Computed values

According to MACE-MPA-0 (machine-learned potential), Ba₆ScPbO₂ [Fm3̄m] has a shear modulus (VRH average) of 14.20 GPa, an E_Hill of 36.34 GPa, a highest Gamma-point phonon wavenumber of the calculated cell of 215.8 1/cm, a ΔE_mix vs. Pm3̄m Ba₃ScO and Pm3̄m Ba₃PbO of 26.52 meV/atom, a VRH Poisson's ratio of 0.280 and a polycrystalline longitudinal sound velocity of 2.977 km s⁻¹.
According to DFT-r2SCAN, RbTlLiMnH6 [P3m1] has a shear modulus (VRH average) of 6.14 GPa, an E_Hill of 16.74 GPa, a largest on-site spin moment of 1.717 μB, a ΔE_mix vs. P3̄m1 Tl₂LiMnH₆ and P3̄m1 Rb₂LiMnH₆ of -2.375 meV/atom, a VRH Poisson's ratio of 0.363 and a polycrystalline longitudinal sound velocity of 2.574 km s⁻¹.